Simulation summary

| compound | space group | theory | result |
|---|---|---|---|
| ordered K0.5Na0.5TaO3 | R3, No. 146 | DFT-r2SCAN | volumetric mass density 6.16 g/cm3; energy relative to the most stable decomposition products 55 meV/atom; cohesion energy 6.35 eV/atom |
| GdTaRu4Si3 | P4/nmm, No. 129 | DFT-r2SCAN | net magnetic moment μ 0.00 μB per atom |
| CsOsCl6 | R-3, No. 148 | DFT-HSE06 | ΔEf -0.99 eV/atom |
| Ba3Fe2TeO9 | P63mc | r2SCAN+U | ΔEf -2.33 eV/atom |
| FeIrSbO6 | P-421m, No. 113 | PBE, unrelaxed | mean altermagnetic splitting ⟨ΔE⟩ (GGA-PBE) 0.091 eV; maximal altermagnetic spin-splitting energy at the GGA-PBE level 0.39 eV; degree of spin polarisation of a current flowing in the optimum direction at the PBE level 11 %; maximum local magnetic moment (PBE) 3.55 μB |
| Cs2HgAsBr6 | Fm-3m, No. 225 | r2SCAN+rVV10 | volumetric mass density 5.02 g/cm3; energy relative to the most stable decomposition products 51 meV/atom; cohesion energy 2.55 eV/atom; density of states at the Fermi energy 0.19 per eV per atom |
| PdAu | I41/amd, No. 141 | DFT-r2SCAN | atomic volume 16.2 A^3/atom |
| UMo3C4 | Pm-3n | DFT-PBE | net magnetic moment μ 0.00 μB per atom |
| BeHBr | P21/c, No. 14 | r2SCAN+rVV10 | net magnetic moment μ 0.00 μB per atom |
| Tl2Ti2F9 | P1, No. 1 | r2SCAN+U | net magnetic moment μ 0.08 μB per atom |
| KAu4 | Cmcm, No. 63 | DFT-r2SCAN | ΔEf -0.15 eV/atom |
| CoTcO3 | C2/c, No. 15 | DFT-r2SCAN | atomic volume 10.5 A^3/atom |